Calculated properties

wurtzite GaN [P63mc], S on N's site next to a vacancy of N, charge +1, spin 1/2, about C1 symmetry, nucleus: Ga with 3 N at 1.95 to 1.96 Å and 1 Ga at 2.62 Å, 3.27 Å from the atom with the most spin
functional: r2SCAN on HSE06 geometries
remark: the isotropic part lacks core polarization; in a test radical the isotropic part was over 25% off the all-electron value
A_iso(⁶⁹Ga): 407 MHz
axial hyperfine coupling constant b of ⁶⁹Ga (with A∥ = a + 2b): 27.8 MHz

zinc-blende GaAs [F-43m], Na on Ga's site, charge -1, spin 1/2, about C3v symmetry, nucleus: Ga with 4 As at 2.44 to 2.46 Å, 2.44 Å from the atom with the most spin, mean of 3 alike
functional: HSE06
remark: the isotropic part lacks core polarization
A_iso(⁶⁹Ga): -55.3 MHz
axial hyperfine coupling constant b of ⁶⁹Ga (with A∥ = a + 2b): -2.13 MHz

GaP (gallium phosphide), Mg substitutional on Ga next to a P monovacancy (Mg_Ga–V_P), charge -1, spin 1/2, about Cs symmetry, nucleus: Ga with 4 P at 2.36 to 2.37 Å, 3.98 Å from the atom with the most spin
functional: PBEsol on HSE06 geometries
remark: the isotropic part lacks core polarization
A_iso(⁶⁹Ga): 92.1 MHz
axial hyperfine coupling constant b of ⁶⁹Ga (with A∥ = a + 2b): 3.58 MHz

β-Ga2O3, Ca substitutional on Ga next to a Zn substitutional on Ga (Ca_Ga–Zn_Ga), charge -1, spin 1/2, on the Ga site with 4 O at a mean 1.84 Å and the Ga site with 6 O at a mean 2.00 Å, about C1 symmetry, nucleus: Ga with 4 O at 1.81 to 1.86 Å, 1.86 Å from the atom with the most spin
functional: DD-PBE0 on HSE06 geometries
remark: the isotropic part lacks core polarization
A_iso(⁶⁹Ga): -77.7 MHz
axial hyperfine coupling constant b of ⁶⁹Ga (with A∥ = a + 2b): -1.07 MHz